Calculated properties

ErF₆NaSr (P3, #143) (element: Na, temperature: 600, vacancies: 2) was studied in PET-OMat corrected by r²SCAN, by classical dynamics, where its logarithm of the sodium ion conductivity (or its upper limit) at 600 K with 2% vacancies on the sodium sublattice equals -0.79 log₁₀ of S/cm.